DFT results

- diamond cubic elemental silicon, Ga-vacancy complex, lowest formation energy configuration for each q: HSE ε(+1/0) − E_VBM at ΔV/V = -1.5% (hydrostatic) 0.226 eV, ε(+1/0) − E_VBM at ΔV/V = +1.5% (hydrostatic) 0.312 eV, (+1/0) transition level above the valence band maximum under +2% biaxial (001) in-plane strain, for the lowest-energy orientation 0.113 eV, CTL (+1/0) from the valence band edge at -1% strain, [110] uniaxial loading, most favourable orientation 0.095 eV, CTL (+1/0) from the valence band edge at +1% strain, [110] uniaxial loading, most favourable orientation 0.207 eV
- reaction Ir(EtCp)(cod)* → Ir(cod)* + (EtCp)* on Ir(211) precovered with 7.7 CO per nm², 1.82 nm² cell, cod: 1,5-cyclooctadiene: harmonic transition-state theory on RPBE//rev-vdW-DF2 (remark: any barrier to entering the layer is left out; DFT didn't follow the whole path; may be too fast, as any rise to the separated fragments isn't counted) common logarithm of the reaction probability per surface collision from the gas phase at 300 °C, layer blocking not included -25.4
- HI* → H* + I* on C6H6-precovered Mo(110) (1.7 C6H6/nm²), periodic surface cell of 1.75 square nanometres: harmonic transition-state theory on optB88-vdW//rev-vdW-DF2 (remark: the same calculation in rev-vdW-DF2 missed its lab check on clean surfaces' barriers; any barrier to entering the layer is left out) common logarithm of the reaction probability per surface collision from the gas phase at 300 °C, layer blocking not included 0.0
- T-phase (P42/nmc) Hf0.5Zr0.5O2 (100) film with 8 layers of metal ions and vacuum on both sides, Miller indices referred to a 3.6 × 3.6 × 5.2 Å cell, alternating Hf and Zr planes, 1 HF adsorbed per 37 Å² cell on each surface: PBEsol on r²SCAN+rVV10 geometries (remark: not checked against measurements; it may have no barrier to the lower form; only metastable) specific surface energy (mean of both faces, relative to the crystal and free HF at 0 K) 0.41 J/m^2, total energy referenced to the bulk monoclinic (P21/c) crystal and isolated HF molecules at T = 0 K 224.7 meV per cation
- amorphous In-Ga-Zn oxide (In:Ga:Zn = 2:3:1), nearest metal to an H on metal at an O vacancy holding two H (charge 0): HSE06 on r²SCAN geometries (remark: such values missed their lab check, which had only other elements; a learned potential made the glass; some sites include a lasting rearrangement of the glass) 5-site mean of the magnitude of C_Q = eQV_zz/h for In-115 where the atom in question is In 247 MHz, ¹¹⁵In quadrupole coupling e²qQ/h (C_Q), smallest magnitude among 5 sites occupied by In 143 MHz, maximum magnitude of the ¹¹⁵In quadrupolar coupling constant C_Q over 5 In sites 323 MHz, ¹¹⁵In NQCC (C_Q) magnitude scatter (1σ, N = 5 In sites) 69 MHz
- monoclinic ZrO2 in P21/c, F on O's site next to interstitial F, charge -1, spin 1/2, on the O site with 3 Zr at a mean 2.09 Å, about C1 symmetry, nucleus: F with 3 Zr at 2.19 to 2.34 Å, 1 F at 2.27 Å and 1 O at 2.39 Å, part of the defect, 2.31 Å from the atom with the most spin: HSE (remark: in a test radical the isotropic part was over 25% off the all-electron value) smallest-magnitude principal value of the ¹⁹F hyperfine tensor 1.10 MHz, principal value of A(¹⁹F) with the second-largest magnitude 1.41 MHz, principal value of A(¹⁹F) with the largest magnitude 33.8 MHz, core-polarization contribution to the isotropic ¹⁹F hyperfine constant -4.89 MHz
- shorted metal-ferroelectric-metal structure of Pca2_1 ZrO2(111) with Ru(0001) as top and bottom electrodes, 6 cation planes thick, hcp Ru strained to fit the film, abrupt single-domain model, polarization counted from cubic fluorite, polarized from bottom to top, with one O vacancy just above cation plane 5 from the bottom (by its place in the cubic fluorite), on a site that is fourfold in the bulk, one per 46 Å², neutral cell, planes counted from the interface that the polarization points away from: r²SCAN+rVV10 (remark: not checked against measurements) layer-resolved density of states at E_F for cation layer 1 0.091 per eV per cation, layer-resolved density of states at E_F for cation layer 2 0.0052 per eV per cation, layer-resolved density of states at E_F for cation layer 3 0.00036 per eV per cation, layer-resolved density of states at E_F for cation layer 4 0.00073 per eV per cation, layer-resolved density of states at E_F for cation layer 5 0.0086 per eV per cation, layer-resolved density of states at E_F for cation layer 6 0.15 per eV per cation
- amorphous 2:1:1 indium-gallium-zinc oxide, O atom (bonded to 2 In and 2 Zn; 2.68 Å from the defect) at an O vacancy (charge 0; the missing O was bonded to 2 In, 1 Ga and 1 Zn; nearest metals Ga at 2.2 Å, Zn at 2.2 Å, In at 2.3 Å, In at 2.6 Å and In at 3.0 Å): HSE06 on r²SCAN geometries (remark: such values missed their lab check; a learned potential made the glass; includes a lasting rearrangement of the glass) ¹⁷O quadrupole coupling constant (C_Q) 2.46 MHz
- a-SiO2 (4.1 F/nm²), etch step (*O)2SiF2 + CH3F(g) → (*O)SiF3 + *OCH3 (CH3F breaking the Si-O back bond; once the site has reacted with 1 HF), Si site, starting coordination 2 F (1.56, 1.57 Å) + 2 O (1.60, 1.60 Å), rupture of the 1.60 Å bond, lateral cell area 1.45 nm²: transition-state theory on rev-vdW-DF2//r²SCAN+rVV10 (remark: r2SCAN+rVV10 missed its lab check on barriers; one patch of a glass that a learned potential made; one site of one small amorphous model; the surface is metastable, as it has a lower form) decadic logarithm of the barrier-crossing frequency per vacant site in s⁻¹ from the gas at 1 Torr and 25 °C -32.2, decadic logarithm of the barrier-crossing frequency per vacant site in s⁻¹ from the gas at 1 Torr and 250 °C -17.6, decadic logarithm of the barrier-crossing frequency per vacant site in s⁻¹ from the gas at 1 Torr and 600 °C -9.7, log10 of the rate constant in s⁻¹ for passage from the adsorbed state through the TS at 25 °C -25.7, log10 of the rate constant in s⁻¹ for passage from the adsorbed state through the TS at 250 °C -9.6, log10 of the rate constant in s⁻¹ for passage from the adsorbed state through the TS at 600 °C -1.0
- gaseous LaCl3(thf), name: trichloro(tetrahydrofuran)lanthanum: ωB97X-D3(BJ) largest Cl–La–O bond angle 101 degrees
- amorphous 1:3:2 indium-gallium-zinc oxide, O atom (bonded to 2 In and 2 Zn at 1.94 to 2.23 Å), defect-free, melt-quenched sample 8: LAK on r²SCAN geometries (remark: such values missed their lab check; a learned potential made the glass) ¹⁷O quadrupole coupling constant (C_Q) -1.54 MHz
- reaction Ru(acac)2(CO)2* → Ru(acac)2(CO)* + CO* on Ru(0001) precovered with 5.0 O per nm², 1.59 nm² cell, acac: acetylacetonate: harmonic transition-state theory on r²SCAN+rVV10//rev-vdW-DF2 (remark: the same calculation in rev-vdW-DF2 missed its lab check on clean surfaces' barriers; may be too fast, as any rise to the separated fragments isn't counted) decadic logarithm of the forward rate coefficient in s⁻¹ at 200 °C 8.4, decadic logarithm of the forward rate coefficient in s⁻¹ at 300 °C 9.2, decadic logarithm of the forward rate coefficient in s⁻¹ at 400 °C 9.7
- c-indium sesquioxide, N atom occupying an O lattice site paired with a N atom occupying an O lattice site, charge +2, spin 1, about C2 symmetry, nucleus: O with 4 In at 2.13 to 2.25 Å, 3.5 Å from the atom with the most spin, mean of 2 alike: r²SCAN on HSE06 geometries (remark: in a test radical the isotropic part was over 25% off the all-electron value) ¹⁷O A_iso -2.87 MHz, electron–nuclear dipolar coupling constant T for ¹⁷O (A∥ = A_iso + 2T) -1.08 MHz
- the reaction H2* → 2 H* on Si-terminated NiSi2(111) precovered with 7.8 Cl per nm², 1.15 nm² cell: rev-vdW-DF2 (remark: this method missed its lab check on clean surfaces' barriers; a stray imaginary mode, so a lower structure may lie near; DFT didn't follow the whole path) barrier height from the adsorbed reactant to the transition state 1.12 eV, activation barrier for the back reaction starting from separately adsorbed products 0.80 eV, E_TS − E(gas-phase reactant) 1.08 eV
- unmodified gold (111), ordered monolayer of the amine C10H6F17N (R-NH2 → RNH2*, R = 1H,1H,2H,2H-perfluorodecyl): r²SCAN+rVV10 on rev-vdW-DF2 geometries (remark: this kind of calculation missed its lab check; without the herringbone reconstruction) molecular areal density of lowest energy per molecule (candidates 2.29, 2.75 and 3.43) 2.75 molecules/nm²
- AlAs in F-43m, under a constant hydrostatic pressure of 4 GPa, in tension along [111], other stresses relaxed, stress and strain counted from the hydrostatic state: r²SCAN (remark: on a k-mesh that may miss the band edges) calculated bandgap under a tensile strain of 0% 1.73 eV, calculated bandgap under a tensile strain of 1% 1.70 eV, calculated bandgap under a tensile strain of 2.5% 1.63 eV, calculated bandgap under a tensile strain of 5% 1.49 eV, calculated bandgap under a tensile strain of 7.5% 1.34 eV, calculated bandgap under a tensile strain of 10% 1.19 eV
- hafnium dioxide (HfO2) in Pca21, #29, Ti atom occupying a Hf lattice site paired with H at an interstitial site, charge 0, C1 symmetry, local vibrational mode: the 3rd highest of 3, a bend or wag of H across its bond to O: r²SCAN (remark: may lie within the host's longitudinal optical band) harmonic frequency 795 1/cm
- wurtzite zinc monoxide in P63mc, #186, Cu atom occupying a Zn lattice site paired with a Si atom occupying a Zn lattice site, charge +2, spin 1/2, about C1 symmetry, nucleus: Cu with 3 O at 1.88 to 1.89 Å, part of the defect and with the most spin: HSE atomic spin population (Voronoi partitioning) 0.766 electrons, integrated s spin density inside the atomic PAW sphere 0.006 electrons, p-projected spin magnetization within the atom's PAW sphere 0.010 electrons, d-orbital spin population in the atom's PAW sphere 0.743 electrons
- ScAl in Pm-3m, dissolved W, rich limits set by the pure elements or spontaneous vacancies, ignoring other compounds: PBEsol on r²SCAN geometries (remark: the same calculation in r2SCAN missed its lab check; this route is in doubt) equilibrium activation energy Q for diffusion via Sc vacancies in the Sc-rich limit, measured from its lowest-energy site 5.19 eV, activation energy for Al-vacancy-mediated diffusion at equilibrium under Sc-rich conditions, referenced to the most stable site 3.56 eV, activation energy for Sc-vacancy-mediated diffusion at equilibrium under Al-rich conditions, referenced to the most stable site 2.39 eV, equilibrium activation energy Q for diffusion via Al vacancies in the Al-rich limit, measured from its lowest-energy site 4.50 eV
- RuTi in Pm-3m, N migration by the interstitial mechanism, under 1 bar each of NH3 and H2, as if the solution stayed dilute and no compound formed: PBEsol + harmonic transition-state theory on rescaled r²SCAN geometries and vibrations (remark: not checked against measurements) base-10 logarithm of the permeability in atoms per meter per second at 100 °C -9.1, base-10 logarithm of the permeability in atoms per meter per second at 400 °C 5.6
- the reaction SiH2Cl2* → SiHCl2* + H* on Si-terminated tetragonal WSi2(112) precovered with 6.4 Br per nm², 1.24 nm² cell: harmonic transition-state theory on rev-vdW-DF2 (remark: this method missed its lab check on clean surfaces' barriers; the layer has a lower arrangement that the search missed; the barrier may be too high, as the path starts above the reactants' lowest state; the surface itself rearranges; the layer rearranges into a higher form than its reference, and a lower one may exist) common logarithm of the reaction probability per surface collision from the gas phase at 300 °C, layer blocking not included -15.5
- Si2N2O in Cmc21, C on N's site next to P on Si's site, in its lowest form at each charge: HSE (remark: not checked against measurements) hydrostatic strain-induced shift in formation energy for charge state q = 0 at ΔV/V = -1.5% -12 meV, hydrostatic strain-induced shift in formation energy for charge state q = 0 at ΔV/V = +1.5% 11 meV, E_form(ε_biax = -2%) − E_form(ε_biax = 0), (001) plane, q = 0 -67 meV, E_form(ε_biax = +2%) − E_form(ε_biax = 0), (001) plane, q = 0 59 meV, formation energy change ΔE_form of the defect in charge state 0 (uniaxial stress ∥ [100], -1% strain) -27 meV, formation energy change ΔE_form of the defect in charge state 0 (uniaxial stress ∥ [100], +1% strain) 26 meV
- amorphous InGaO_x (In/Ga = 3/1), In atom (bonded to 5 O; to 7 O without the defect; 2.69 Å from the defect) at an O vacancy (charge +2; the missing O was bonded to 4 In; nearest metals In at 2.2 Å, In at 2.4 Å, In at 2.7 Å, In at 2.7 Å and In at 3.3 Å): r²SCAN (remark: such values missed their lab check, which had only other elements; a learned potential made the glass; includes a lasting rearrangement of the glass) C_Q (e²qQ/h) of ¹¹⁵In 153 MHz, EFG asymmetry parameter η 0.79
- reaction CuI* + H* → Cu* + HI* on Al-terminated θ-CuAl2(001) precovered with 19.2 H per nm², periodic surface cell of 1.46 square nanometres: optB88-vdW//rev-vdW-DF2 (remark: the same calculation in rev-vdW-DF2 missed its lab check on clean surfaces' barriers; the layer rearranges into a higher form than its reference, and a lower one may exist; the path's real top is probably higher; only an estimate, as no saddle converged; the clean surface's value is doubtful) change in apparent activation energy relative to the clean surface, both measured from the gas phase -0.17 eV
- tetragonal strontium titanium oxide in I4/mcm, #140, Rh atom occupying a Ti lattice site, net magnetization 1 μB (q = 0), 0 μB (q = -1): HSE (remark: the carrier changes its orbital on the way; depends on the cell's size; may include a distortion of the host itself; such barriers missed their lab check, and real ones can be far lower) classical activation energy for electron capture at charge 0, from the CC diagram 0.47 eV, Marcus-theory energy barrier to electron capture, initial charge 0 0.47 eV, Marcus barrier height for hole trapping at the defect with charge -1 0.06 eV
- amorphous InGaZnO4 quenched at 270 K/ps, O atom (bonded to 1 In, 2 Ga and 1 Zn; 3.05 Å from the defect) at an O vacancy with one H 2.7 Å away (charge -1; as H on metal; the missing O was bonded to 1 In, 1 Ga and 1 Zn; the metals nearest to the vacant site are In at 1.3 Å, Ga at 1.6 Å, Zn at 2.7 Å, In at 3.1 Å and Ga at 3.4 Å): r²SCAN (remark: such values missed their lab check; a learned potential made the glass; metals trap two of the electrons, and in HSE06 such forms are almost never as stable as charge +1; the sign means little, as η is near 1) ¹⁷O quadrupole coupling constant (C_Q) -2.45 MHz, EFG asymmetry parameter η 0.97
- a-GeS2, reaction S-S + CH3OH → S-OCH3 + H-S of one molecule with one S-S bond, at a representative 2.05 Å bond whose attacked S binds 1 S and 1 Ge and whose leaving S binds 1 S and 1 Ge at 101° to the bond: PBE0-D3(BJ) on r²SCAN+rVV10 geometries (remark: the same calculation in r2SCAN+rVV10 missed its lab check on reaction energies; a learned potential made the glass) ΔE_rxn (vs. free molecule + empty glass, negative = favourable) 0.76 eV
- aq. reaction producing SiH3(OH) + TiF(OH)(OSiH3)2 from HF + Ti(OH)(OSiH3)3, 1 mol dm⁻³ in pure water, undissociated forms, no explicit solvent: PBE0-D3(BJ)/SMD//B3LYP-D4 (remark: checked against only a few measurements; the continuum hydrates HF too weakly) Gibbs free energy change for the reaction at 25 °C -27.1 kJ mol⁻¹
- amorphous InGaO_x (In/Ga = 1/2), O atom (neighbours Ga at 1.86 Å (which has 4 O), Ga at 1.88 Å (3 O), Ga at 2.00 Å (5 O); 3.51 Å from the defect) at an O vacancy holding one H (charge 0; as H on metal; the missing O was bonded to 2 In and 2 Ga; nearest metals Ga at 1.8 Å, In at 2.0 Å, In at 2.3 Å, Ga at 2.5 Å and Ga at 3.7 Å): r²SCAN (remark: not checked against measurements; a learned potential made the glass; it may ionize in a larger cell; this form is never the stable one in HSE06) ¹⁷O Fermi contact term -47.4 MHz, principal ¹⁷O hyperfine coupling constant of smallest magnitude -36.9 MHz, intermediate-magnitude principal component of the oxygen-17 hyperfine interaction -37.1 MHz, largest-magnitude ¹⁷O A-tensor principal component -68.3 MHz
- AlTi2C in P63/mmc, #194, vacancy-assisted Bi migration, replacing aluminum, with an aluminum-site vacancy as its partner: RPBE on r²SCAN geometries (remark: the same calculation in r2SCAN missed its lab check; diffusion in real samples may be far faster) activation energy of diffusion with equilibrium vacancies, referenced to bulk Al 3.34 eV
- one fluorine atom introduced into the amorphous Ru70Ta30 structure, averaged over supercells, no ZPE correction: r²SCAN (remark: not checked against measurements; the glass itself settled at a site, which makes this unsure; a most stable site has a host atom moved to another place, and a lower one may have been missed; a learned potential made the glass) absorption energy per atom at the most stable site relative to F2 gas -1.98 eV
- Ni(CH2CHCH2)2(ad) → Ni(CH2CHCH2)(CH2CHCH)(ad) + H(ad) on Ni/Si-terminated NiSi(111) precovered with CH2CHCH2 at 1.7 × 10¹⁴ cm⁻², periodic surface cell of 1.16 square nanometres: harmonic transition-state theory on rev-vdW-DF2 (remark: this method missed its lab check on clean surfaces' barriers; the layer rearranges into a higher form than its reference, and a lower one may exist; may be too fast, as any rise to the separated fragments isn't counted) decadic logarithm of the forward rate coefficient in s⁻¹ at 200 °C 6.5, decadic logarithm of the forward rate coefficient in s⁻¹ at 300 °C 7.7, decadic logarithm of the forward rate coefficient in s⁻¹ at 400 °C 8.6, common logarithm of the reaction probability per surface collision from the gas phase at 300 °C, layer blocking not included 0.0